Simulation summary

compound	space group	system	theory	remark	result
bare (0001)-oriented β-Si3N4 surface	-	surface Si atom (bonded to H and 3 N; 0.2 Å below the adsorbate-free surface's top heavy atom) beside reacted EtSH (split into C2H5S (on N and Si) and H (on Si)), adsorbate coverage of 0.67 per nm²	HSE06 ΔSCF on r²SCAN+rVV10 geometries	its lab check passed, but had no case like this; the surface is metastable, as it has a lower form; other products may be lower	Si 2p3/2 XPS binding energy referred to the vacuum level of the surface before adsorption and calibrated to a single measured peak 107.34 eV; E_B(Si 2p3/2) − E_B(substrate Si 2p3/2) 0.53 eV
low-density amorphous InGaZnO4 (4.75 g/cm³)	-	O atom (bonded to 1 In, 1 Ga and 1 Zn; 2.88 Å from the defect) at interstitial H (charge -1; as a hydroxyl; nearest metals Zn at 2.5 Å, Zn at 2.5 Å, Zn at 3.2 Å, Ga at 3.6 Å and In at 3.6 Å)	LAK on r²SCAN geometries	such values missed their lab check; a learned potential made the glass; metals trap two of the electrons, and in HSE06 such forms are almost never as stable as charge +1	oxygen-17 quadrupolar coupling C_Q 3.22 MHz
a-SiO2 with an OH site density of 4.1 sites/nm²	-	reaction [C5H13O2Si]* + Ru(chd)(CO)3 → [C5H13O2Si]Ru(chd)(CO)2* + CO (Ru(chd)(CO)3 = tricarbonyl(1,3-cyclohexadiene)ruthenium) at a full inhibitor layer of trimethoxy(propyl)silane (bound by Si(nPr)(OMe)3 + H* → SiC5H13O2* + CH4O; 2.8 per nm²), less one molecule per cell,, 1.45 nm² of surface per supercell	ωB97M-V//r²SCAN+rVV10	not checked against measurements; one patch of a glass that a learned potential made; the slab has a lower form	reaction energy before product desorption, relative to the separated reactants 0.51 eV
amorphous In-Ga-Zn oxide (In:Ga:Zn = 2:2:1)	-	Ga atom (bonded to 4 O; 3.01 Å from the defect) at interstitial H (charge -1; as a hydroxyl; nearest metals Zn at 2.5 Å, In at 2.6 Å, In at 2.6 Å, Zn at 2.9 Å and Ga at 3.0 Å)	LAK on r²SCAN geometries	such values missed their lab check; a learned potential made the glass; metals trap two of the electrons, and in HSE06 such forms are almost never as stable as charge +1; includes a lasting rearrangement of the glass	⁷¹Ga quadrupole coupling C_Q (eQV_zz/h) 13.2 MHz
diamond cubic Si	Fd-3m	complex formed by C in an interstitial position and a substitutional In atom, defect charge -1, Cs point symmetry	PBEsol at r²SCAN's lattice	-	average distance between the defect C and its 3 neighbouring Si atoms in a supercell of 64 lattice sites sampled at a single k-point 1.781 Å
the reaction Ru(acac)3* → Ru(CH3C(O)CHC(CH2)O)(acac)2* + H* on Ru(0001) precovered with 1.3 acac per nm²	-	1.59 nm² cell, acac: acetylacetonate	RPBE//rev-vdW-DF2	any barrier to entering the layer is left out	E_TS relative to the gas-phase reactant 2.43 eV
monoclinic HfO2	-	complex formed by a Si-on-Hf substitution and a C-on-O substitution, charge +2, at a 3-fold site of O, C1 symmetry, local vibrational mode: the 2nd highest of 2	PBEsol at r²SCAN's lattice	its lab check passed, but had no case like this; may lie within the host's longitudinal optical band	harmonic vibrational wavenumber 866 cm-1
clean Ir(111)	-	surface Ir atom (bonded to 9 Ir, and to Si of the adsorbate; 0.1 Å above the adsorbate-free surface's top heavy atom) beside reacted SiMeCl3 (split into CH3Cl2Si (on Ir) and Cl (on Ir)), adsorbate coverage of 0.98 per nm²	r²SCAN on r²SCAN+rVV10 geometries	other products may be lower	Q_Bader of Ir (ground state) -0.63 e; net Bader charge of the core-ionized iridium atom, core-hole charge included -0.74 e